## β-Si3N4(0001) with 6.0 NH2 and 6.0 NH per nm², surface N atom (bonded to 2 H and Si, and to Hf of the adsorbate; donating an H bond to N; level with the adsorbate-free surface's top heavy atom) beside the adsorbed product of the step Hf-N-H* + SiH2I2 → Hf-N-SiH2I* + HI (earlier: HfCl4 binds at N-H and loses Cl as HCl, then NH3 replaces the grafted group's Cl with NH2, releasing HCl (three times)), coverage 0.67 per nm²
r2SCAN ΔSCF on r2SCAN+rVV10 geometries results
remark: its lab check passed, but had no case like this; the product may have lower forms
core-level N 1s binding energy (from the vacuum level of the adsorbate-free surface, calibrated to one measured line): 401.76 eV
core-level N 1s binding-energy shift (relative to the substrate's own line): 1.34 eV
initial-state part of the N 1s shift (relative to the substrate's own line): 0.65 eV
final-state (screening) part of the N 1s shift (relative to the substrate's own line): 0.69 eV

## α-cristobalite SiO2(101) with 4.9 single silanols per nm², N atom (in a molecule with no bond to the surface; bonded to 2 C and Si; one of 2 alike) of intact adsorbed SiH(NMe2)3, coverage 0.61 per nm²
PBEsol ΔSCF on r2SCAN+rVV10 geometries results
remark: its lab check passed, but had no case like this
core-level N 1s binding energy (from the vacuum level of the adsorbate-free surface, calibrated to one measured line): 403.88 eV